When ZrO2 (polar orthorhombic Pca2₁) doped with Tm on 18.8% of the cation sublattice and charge-balanced by vacancies on 4.69% of O sites (cell and ions relaxed to zero stress, single Zr26Tm6O61 SQS cell) is calculated with hybrid DFT (HSE06) (remark: not checked against measurements; the polar phase is strongly distorted), the lattice constant a is 5.239 Å, the lattice constant b is 5.125 Å and the lattice constant c is 5.145 Å.
We ran r²SCAN+rVV10 + harmonic transition-state theory on rescaled rev-vdW-DF2 geometries and vibrations on upward diffusion of subsurface oxygen at the Ni/Si-terminated (111) facet of NiSi (axes b < a < c, the most weakly bound atom of an adsorbed layer of 10.4 O atoms/nm² (8 per cell), with the others left on the surface, from its most stable site up to 2.15 Å deep to that on the surface) (remark: not checked against measurements; the layer reconstructs the surface, and other reconstructions may be lower; metastable, as a structure with another adatom moved lies lower; the saddle leads to a state with another adatom moved) and found that its log10 of the rate constant in s⁻¹ (200 °C) is 5.0, its log10 of the rate constant in s⁻¹ (300 °C) is 6.4 and its log10 of the rate constant in s⁻¹ (400 °C) is 7.4.
We ran PBEsol ΔSCF on r²SCAN+rVV10 geometries on an N atom (in C4H13N2OZr; bonded to 2 C and Zr, and to Zr of the surface) of the adsorbed product of the step O-Zr(NMe2)3* + H2O → O-Zr(NMe2)2(OH)* + HNMe2 (earlier: Zr(NMe2)4 binds at O-H and loses NMe2 as HNMe2) on hydroxylated m-ZrO2(-111) at a bridging OH coverage of 4.5 nm⁻² (0.75 nm⁻² coverage) (remark: its lab check passed, but had no case like this; the product may have lower forms) and found that its core-level N 1s binding energy (from the vacuum level of the adsorbate-free surface, calibrated to one measured line) is 402.77 eV.
We ran DFT-PBEsol on N at the coincidence boundary between Rh (111) and TiN (001) (solute coverage 1 atom per 1.00 nm², 16:11 coincidence cell, 4.3° rotation, TiN strained 2.4% and -0.8%) (remark: the same calculation in r2SCAN missed its lab check; an idealized interface, with no sites tried inside the TiN) and found that its Rice-Wang change in the work of separation per solute atom (negative if embrittling) (solute on the Rh fracture surface) is -1.38 eV.
When the gas-phase dissociative electron attachment e⁻ + RhOF → RhO⁻ + F is calculated with CCSD(T)//ωB97X-D3(BJ) (remark: not checked against measurements; some of this molecule's thresholds have a large triples correction; spin-contaminated), the thermochemical threshold energy at 0 K is 2.57 eV.
We ran r²SCAN+rVV10 on an AbA-BcB-CbC-stacked WSe2/MoSe2/WSe2 heterotrilayer (bottom layer first) (sites labeled bottom to top, uppercase for anions and lowercase for cations, strained to the same lattice parameter) (remark: not checked against measurements) and found that its share of the conduction band minimum on layer 2 from the bottom is 100 % and its share of the conduction band minimum on layer 3 from the bottom is 0.00 %.
We ran DFT (r2SCAN) on C at the Mo(110)/Si-terminated 3C-SiC(111) coincidence interface (solute coverage 1 atom per 0.84 nm², 6:5 coincidence cell, 19.5° rotation, SiC strained 2.3% and 0.2%) (remark: not checked against measurements; an idealized interface, with no sites tried inside the SiC) and found that its segregation energy from an interstitial site in bulk Mo (negative if bound) (most stable site) is -1.55 eV.
We ran PBEsol ΔSCF on r²SCAN+rVV10 geometries on an Al atom (bonded to 3 N, and to 2 Ru and Al of the surface) of intact adsorbed Al(NMe2)3 on pristine RuAl (110) facet (1.00 nm⁻² coverage) (remark: its lab check passed, but had no case like this) and found that its core-level Al 2p3/2 binding-energy shift (relative to the substrate's own line) is 1.58 eV.
When bis(ethylcyclopentadienyl)ruthenium adsorbed on a full inhibitor layer of 2,2,6,6-tetramethyl-3,5-heptanedione (enol) (bound by Hthd + OH* → C11H19O2* + H2O; 1.4 per nm²) on non-crystalline SiO2 with 4.1 surface OH groups per square nanometer (lateral cell area: 1.45 nm²) is calculated with transition-state theory on HSE06-D3(BJ)//r²SCAN+rVV10 (remark: not checked against measurements; one patch of a glass that a learned potential made; the reference layer relaxed to a lower form; the slab has a lower form; with estimated vibrations), the Arrhenius activation energy of molecular desorption (250 °C) is 0.79 eV, the log10 of the rate constant of molecular desorption in s⁻¹ (150 °C) is 8.8, the log10 of the rate constant of molecular desorption in s⁻¹ (250 °C) is 10.6 and the log10 of the rate constant of molecular desorption in s⁻¹ (350 °C) is 11.8.
When conversion of the ring species cyclo[C(CH2)CHCHCHCH]* to cyclo[C(CH)CHCHCHCH]* with release of H* onto Ir(211) is calculated with rev-vdW-DF2 (remark: this method missed its lab check), the activation barrier from the adsorbed reactant is 0.82 eV and the energy of the transition state relative to the gas-phase reactant is -3.23 eV.
We ran r²SCAN ΔSCF on r²SCAN+rVV10 geometries on an Al atom (bonded to 3 O) of gaseous triisopropoxoaluminium (Al(OiPr)3) (one molecule in free space) (remark: its lab check passed, but lacked some of these elements; its calibration, in a metal, may not carry over) and found that its core-level Al 2p3/2 binding energy (from the vacuum level, calibrated to one measured line) is 79.85 eV.
We ran CCSD(T)//ωB97X-D3(BJ) on the dissociative attachment process e + NbOF3 → O⁻ + NbF3 in the gas phase (remark: not checked against measurements; some of this molecule's thresholds have a large triples correction; a ground state's spin is unsure) and found that its thermochemical threshold energy at 0 K is 6.49 eV.